We ran HISS on a regular Si atom (as a self-trapping site) near the interface of amorphous SiO2 on amorphous InGaZnO4 (0.4 Å into the amorphous SiO2 from interface 2, at a site bonded to 4 O) (remark: one site in one model; shallow levels aren't counted) and found that its equilibrium charge state over the entire bandgap of amorphous InGaZnO4 is 0.00 e.